Formula & Space group & System & Functional & Result & experimental value \\
\hline
H2FeO2 & - & sheet, +0.5% biaxial strain in its plane & r2SCAN & lowest Γ-point phonon frequency excluding acoustic modes (imaginary reported as negative) 247.5 1/cm & - \\
CuAu-ordered AISe & #115 & +3% biaxial strain in the (110) plane & PBEsol & lowest Γ-point phonon frequency excluding acoustic modes (imaginary reported as negative) 33.95 1/cm & - \\
wurtzite InAs & P63mc & -1% biaxial strain in the (0001) plane & PBE & lowest Γ-point phonon frequency excluding acoustic modes (imaginary reported as negative) 36.84 1/cm & - \\
w-boron nitride & #186 & - & LDA & lowest Γ-point phonon frequency excluding acoustic modes (imaginary reported as negative) 476.4 1/cm; mean clamped-ion dielectric constant 4.578 & BN (phase not stated): electronic permittivity = 4.5 \\
AlGaAsSb & #160 & +1% uniaxial strain along [0001] & PET-OMat-S (machine-learned potential) & lowest Γ-point phonon frequency excluding acoustic modes (imaginary reported as negative) 57.72 1/cm & - \\
NbZrN2 & #123 & - & r2SCAN & lowest Γ-point phonon frequency excluding acoustic modes (imaginary reported as negative) 135.3 1/cm & - \\
K3Rb2Cl5 & #12 & - & SevenNet-0+D3(BJ) (machine-learned potential) & lowest Γ-point phonon frequency excluding acoustic modes (imaginary reported as negative) 64.72 1/cm & - \\
wurtzite cadmium(II) selenide & #186 & - & r2SCAN & lowest Γ-point phonon frequency excluding acoustic modes (imaginary reported as negative) 31.89 1/cm & - \\
YInAlSb3 & I4mm & - & PET-OMAD-S (machine-learned potential) & lowest Γ-point phonon frequency excluding acoustic modes (imaginary reported as negative) -45.65 1/cm & - \\
AlB3P4 & Pmm2 & at 1.5 GPa & GFN1-xTB (tight binding) & lowest Γ-point phonon frequency excluding acoustic modes (imaginary reported as negative) -309.1 1/cm & - \\
MgCd4S3Te2 & #107 & - & MACE-MPA-0 (machine-learned potential) & lowest Γ-point phonon frequency excluding acoustic modes (imaginary reported as negative) -117.5 1/cm & - \\
Na6SbBi & #187 & -1% uniaxial strain along [0001] & PBEsol & lowest Γ-point phonon frequency excluding acoustic modes (imaginary reported as negative) 39.22 1/cm & - \\
Cu3Au-type ZnPt3 & - & - & PBEsol & lowest Γ-point phonon frequency excluding acoustic modes (imaginary reported as negative) 112.0 1/cm & - \\
TlYSSe & #160 & - & MACE-MPA-0 (machine-learned potential) & lowest Γ-point phonon frequency excluding acoustic modes (imaginary reported as negative) 42.17 1/cm & - \\
InS & C2/m & -0.5% biaxial strain in the (001) plane & PBE+D3(BJ) & lowest Γ-point phonon frequency excluding acoustic modes (imaginary reported as negative) 54.68 1/cm & - \\
Al2PdGe2 & #164 & - & PET-OMat-S (machine-learned potential) & lowest Γ-point phonon frequency excluding acoustic modes (imaginary reported as negative) 89.33 1/cm & - \\
In2PAs & P-4m2 & +2.25% shear strain between [001] and [100] & GFN1-xTB (tight binding) & lowest Γ-point phonon frequency excluding acoustic modes (imaginary reported as negative) 33.36 1/cm & - \\
InSbSe3 & - & atomically thin sheet, on the lattice of BiSbSe3 & PBEsol & lowest Γ-point phonon frequency excluding acoustic modes (imaginary reported as negative) 32.74 1/cm & - \\
HfSiZr2O8 & #121 & - & MACE-MPA-0 (machine-learned potential) & lowest Γ-point phonon frequency excluding acoustic modes (imaginary reported as negative) 112.9 1/cm & - \\
ZnCdGaAl3O8 & R3m & -0.75% biaxial strain in the (0001) plane & MACE-MPA-0 (machine-learned potential) & lowest Γ-point phonon frequency excluding acoustic modes (imaginary reported as negative) 146.6 1/cm & - \\
NiAs-type nickel bismuthide & - & - & PBEsol & lowest Γ-point phonon frequency excluding acoustic modes (imaginary reported as negative) 96.79 1/cm & - \\
SrBaO4 & #97 & - & MACE-MPA-0 (machine-learned potential) & lowest Γ-point phonon frequency excluding acoustic modes (imaginary reported as negative) 102.6 1/cm & - \\
Zn2AgAuPd2 & #187 & - & SevenNet-l3i5 (machine-learned potential) & lowest Γ-point phonon frequency excluding acoustic modes (imaginary reported as negative) -30.58 1/cm & - \\
In2TeSe & - & atomically thin sheet, -1% biaxial strain in its plane & PET-OMat-S (machine-learned potential) & lowest Γ-point phonon frequency excluding acoustic modes (imaginary reported as negative) 30.81 1/cm & - \\
Sr2CsAsCl2 & #187 & +2.25% shear strain between [0001] and [1-100] & PBEsol & lowest Γ-point phonon frequency excluding acoustic modes (imaginary reported as negative) 32.85 1/cm & - \\
PbFCl-type CaFI & - & - & PBEsol & lowest Γ-point phonon frequency excluding acoustic modes (imaginary reported as negative) 54.10 1/cm; mean clamped-ion dielectric constant 3.857; zero-frequency electronic refractive index (directional average) 1.964; ne − no -0.157 & - \\
2H-gallium monosulfide & - & +3% biaxial strain in the (0001) plane & PBE+D3 & lowest Γ-point phonon frequency excluding acoustic modes (imaginary reported as negative) 23.04 1/cm & - \\
SnHfPb3O7 & #107 & - & MACE-MPA-0 (machine-learned potential) & lowest Γ-point phonon frequency excluding acoustic modes (imaginary reported as negative) -96.23 1/cm & - \\
SrGa2 (strontium digallide) & #191 & -0.8% uniaxial strain along [1-100] & PBEsol & lowest Γ-point phonon frequency excluding acoustic modes (imaginary reported as negative) 70.49 1/cm & - \\
Pb3CdTe4 & R-3m & - & PBEsol & lowest Γ-point phonon frequency excluding acoustic modes (imaginary reported as negative) 40.33 1/cm & - \\
Al2CuTi & #160 & - & EAM (force field) & lowest Γ-point phonon frequency excluding acoustic modes (imaginary reported as negative) 85.86 1/cm & - \\
B1 hafnium(IV) carbide & - & -1% uniaxial strain along [001] & PBE & lowest Γ-point phonon frequency excluding acoustic modes (imaginary reported as negative) 426.7 1/cm & - \\